PET-OMat-S (machine-learned potential) gives monoclinic Pt3PdGeSi3 [Pm] (under uniaxial strain of -2.4% in the [010] direction) a volume of 15.6 A^3/atom.
DFT-PBE gives a two-dimensional (2D) nanosheet of GeSe (germanium selenide) an electron affinity χ of 3.39 eV.
Measurements on CoPt (L1_0, P4/mmm) find a saturation moment per atom of 0.95 μB (sample only partially ordered, neutron diffraction). DFT-PBE predicts that Bh CoPt [P-6m2] has a total magnetic moment per atom of 1.11 μ_B/atom.
DFT-r2SCAN gives trigonal SnSi5C4Ge2 [P3m1] a volume of 14.4 A^3/atom.
DFT (LDA) predicts that trigonal LiZnSn2 [P-3m1] has a density of electronic states g(E) within roughly 0.2 eV on either side of the Fermi level of 0.357 states/eV per atom and a mean carrier speed at the Fermi energy of 8.721 10⁵ m/s.
DFT (LDA) gives tetragonal Pb2ZrTiO6 (PZT 50/50) [P4mm] a volume of 13.0 A^3/atom.
SevenNet-0 (machine-learned potential) predicts that orthorhombic RuRh2Ni3Al6 [Pmm2] has a compression modulus of 170 GPa.
DFT-r2SCAN predicts that Ti5SiN8 [F-43m] (-2% biaxial strain in the (001) plane) has a hole effective mass mh* harmonically averaged over directions of 0.677 m_0, a strain-induced change in total energy of 11.85 meV/atom and an avg. in-plane stress (+ = tension) of -9.131 GPa.
DFT-PBEsol gives tetragonal Ag2CuSn [I-4m2] a crystal density of 9.828 g cm⁻³, a nearest-neighbor distance averaged over all atoms of 2.859 angstrom, a lattice constant a of 4.117 angstrom, a lattice parameter c of 7.936 angstrom and a ⟨d⟩ from the Sn site to its 12 NNs of 2.876 angstrom.
DFT-PBEsol predicts that CrTiNbN3 [P3m1] has a density of electronic states g(E) within roughly 0.4 eV on either side of the Fermi level of 0.445 states/eV per atom, a spin polarization ratio near the Fermi energy of 1.01 % and a largest on-site spin moment of 2.222 μB.
GFN1-xTB (tight binding) gives trigonal In2Ga2As3P [P3m1] a volume of 24.8 A^3/atom.
rev-vdW-DF2 predicts that rhombohedral GeSb2S4 [R-3m] has a formation energy per atom of -0.15 eV per atom.